crystal; case; theory; remark; result
[VO2(C2H4O2)(H2O)3]⁺(aq) + C2H4O2(aq) ⇌ [VO2(C2H4O2)2(H2O)2]⁺(aq) + H2O; ligand, in any protonation state: acetate; ωB97M-V/C-PCM//B3LYP-D4 with no outer waters; not checked against measurements, and ωB97M-V/SMD's mean absolute error on binding constants is 9.3 log units; log K at 25 °C -2.5
aqueous-phase ligand exchange between [TaO(OH)3(H2O)2] and C5H9NO2 yielding [Ta(C5H9NO2)(OH)5] + H2O; ligand, in any protonation state: L-prolinate; LC-ωPBE-D3(BJ)/SMD//B3LYP-D4 with no outer waters; not checked against measurements, and ωB97M-V/SMD's mean absolute error on binding constants is 9.3 log units; log K at 25 °C 3.8
ligand exchange [Hf(OH)6]²⁻ + C3H6O3 → [Hf(C3H4O3)(OH)4]²⁻ + 2 H2O in water; ligand, in any protonation state: L-lactate; PBE0-D3(BJ)/SMD//B3LYP-D4 with no outer waters; not checked against measurements, and ωB97M-V/SMD's mean absolute error on binding constants is 9.3 log units; log K at 25 °C 14.9
reaction [TaO(OH)3(H2O)2] + C6H15NO3 ⇌ [Ta(C6H12NO3)(OH)2] + 4 H2O in aqueous solution; ligand, in any protonation state: triethanolamine; r2SCAN-D4/SMD//B3LYP-D4 with 12 explicit outer waters; not checked against measurements, and ωB97M-V/SMD's mean absolute error on binding constants is 2.5 log units; log K at 25 °C 9.1
aqueous-phase ligand exchange between [TaO(OH)3(H2O)2] and C5H9NO4 yielding [Ta(C5H8NO4)(OH)4(H2O)] + H2O; ligand, in any protonation state: L-glutamate; PBE0-D3(BJ)/SMD//B3LYP-D4 with 12 explicit outer waters; not checked against measurements, and ωB97M-V/SMD's mean absolute error on binding constants is 2.5 log units; log K at 25 °C 2.4
aqueous-phase ligand exchange between [WO(C6H4O2)(C6H5O2)(OH)] and C6H6O2 yielding [WO(C6H4O2)(C6H5O2)2] + H2O; ligand, in any protonation state: catecholate; ωB97M-V/C-PCM//B3LYP-D4 with no outer waters; not checked against measurements, and ωB97M-V/SMD's mean absolute error on binding constants is 9.3 log units; log K at 25 °C -2.4
reaction [TeO(OH)2(H2O)2] + C6H6O2 ⇌ [Te(C6H4O2)(OH)2(H2O)] + 2 H2O in aqueous solution; ligand, in any protonation state: catecholate; ωB97M-V/SMD//B3LYP-D4 with 12 explicit outer waters; not checked against measurements, and ωB97M-V/SMD's mean absolute error on binding constants is 2.5 log units; "log K at 25 °C -0.3; ΔG° of reaction at 25 °C 2.0 kJ mol⁻¹"
[Hf(C2O4)2(OH)2(H2O)]²⁻(aq) + C2H2O4(aq) ⇌ [Hf(C2O4)3(H2O)2]²⁻(aq) + H2O; ligand, in any protonation state: oxalate; r2SCAN-D4/SMD//B3LYP-D4 with no outer waters; not checked against measurements, and ωB97M-V/SMD's mean absolute error on binding constants is 9.3 log units; log K at 25 °C 13.9
conversion of [Zr(OH)2(H2O)6]²⁺ to [Zr(C2H4NO2)(OH)(H2O)4]²⁺ in water with uptake of one C2H5NO2 and loss of 3 H2O; ligand, in any protonation state: acetohydroxamate; ωB97M-V/SMD//B3LYP-D4 with 12 explicit outer waters; not checked against measurements, and ωB97M-V/SMD's mean absolute error on binding constants is 2.5 log units; "log K at 25 °C 6.5; ΔG° of reaction at 25 °C -37.0 kJ mol⁻¹"
reaction of [Te(HPO4)(OH)5]⁻ with H3PO4 in water to give [TeO(H2PO4)2(OH)3]⁻ and H2O; ligand, in any protonation state: phosphate; ωB97M-V/C-PCM//B3LYP-D4 with no outer waters; not checked against measurements, and ωB97M-V/SMD's mean absolute error on binding constants is 9.3 log units; log K at 25 °C 2.8
aqueous-phase ligand exchange between [Zr(OH)4(H2O)2] and C7H6O3 yielding [Zr(C7H5O3)(OH)3(H2O)2] + H2O; ligand, in any protonation state: salicylate; ωB97M-V/SMD//B3LYP-D4 with no outer waters; not checked against measurements, and ωB97M-V/SMD's mean absolute error on binding constants is 9.3 log units; "log K at 25 °C 6.2; ΔG° of reaction at 25 °C -35.2 kJ mol⁻¹"